{"formula": "stannite Ag2CdGeSe4", "sg": "I-42m", "xc": "DFT-PBEsol", "enthalpy of formation [eV/atom]": -0.26}
{"formula": "1T-TiSe2", "sg": "No. 164", "xc": "r2SCAN+D3(BJ)", "enthalpy of formation [eV/atom]": -1.30}
{"formula": "In3BP3Sb", "sg": "No. 38", "xc": "DFT (r2SCAN)", "enthalpy of formation [eV/atom]": -0.13}
{"formula": "LuAgSn", "sg": "No. 186", "xc": "BLYP", "remark": "doubtful: it includes the strain energy of another functional's geometry", "enthalpy of formation [eV/atom]": -0.35}
{"formula": "ordered Ga0.625Al0.375As", "sg": "No. 156", "xc": "DFT (LDA)", "enthalpy of formation [eV/atom]": -0.38}
{"formula": "Zr2N2O", "sg": "No. 12", "xc": "DFT (r2SCAN)", "enthalpy of formation [eV/atom]": -2.32}
{"formula": "Y3SeP2", "sg": "Immm", "xc": "PET-OMat-S (machine-learned potential)", "enthalpy of formation [eV/atom]": -1.78}
{"formula": "Fr2NaGaCl5F", "sg": "No. 107", "xc": "DFT-PBEsol", "enthalpy of formation [eV/atom]": -1.85}
{"formula": "ordered Ba0.5Sr0.5Mg2", "sg": "No. 44", "xc": "rev-vdW-DF2", "remark": "doubtful: it includes the strain energy of another functional's geometry", "enthalpy of formation [eV/atom]": -0.11}
{"formula": "TaAgCo4", "sg": "No. 216", "xc": "hybrid DFT (HSE06)", "remark": "doubtful", "enthalpy of formation [eV/atom]": 0.01}
{"formula": "CuCo5", "sg": "No. 189", "xc": "optB88-vdW", "remark": "doubtful: it includes the strain energy of another functional's geometry", "enthalpy of formation [eV/atom]": 0.07}
{"formula": "BAl3N3P", "sg": "No. 38", "xc": "AM05", "enthalpy of formation [eV/atom]": -0.98}